{"compound": "Cd2Hg2STe3", "space_group": "R3m", "method": "SevenNet-l3i5 (machine-learned potential)", "ΔHf [eV/atom]": -0.3}
{"compound": "Sn₄S₆SeTe", "space_group": "No. 156", "method": "rev-vdW-DF2", "ΔHf [eV/atom]": -0.4}
{"compound": "Co4ZnGa3", "space_group": "P4/mmm", "method": "GGA-PBEsol", "ΔHf [eV/atom]": -0.3}
{"compound": "In8NAs7", "space_group": "R3", "method": "optPBE-vdW", "ΔHf [eV/atom]": 0.0}
{"compound": "CoPt₃Fe₁₂", "space_group": "No. 123", "method": "r²SCAN", "remark": "doubtful: it includes the strain energy of another functional's geometry", "ΔHf [eV/atom]": -0.2}
{"compound": "Sr₂ZnH₆", "space_group": "No. 139", "method": "HSE", "ΔHf [eV/atom]": -0.4}
{"compound": "LaLuAl2O6", "space_group": "R32", "method": "GGA-PBEsol", "ΔHf [eV/atom]": -3.4}
{"compound": "ScCu₅Au₄", "space_group": "No. 12", "method": "SevenNet-0 (machine-learned potential)", "ΔHf [eV/atom]": -0.2}
{"compound": "MgNi₂O₃", "space_group": "No. 12", "method": "GGA-PBEsol", "remark": "doubtful: the cell isn't fully relaxed", "ΔHf [eV/atom]": -1.4}
{"compound": "UTi₂", "space_group": "No. 227", "method": "r²SCAN", "ΔHf [eV/atom]": 0.4}
{"compound": "MnPd₃PtNi₃", "space_group": "No. 115", "method": "GGA-PBEsol", "remark": "doubtful", "ΔHf [eV/atom]": 0.0}
{"compound": "Ti₅Co₇", "space_group": "No. 164", "method": "SevenNet-l3i5 (machine-learned potential)", "ΔHf [eV/atom]": -0.4}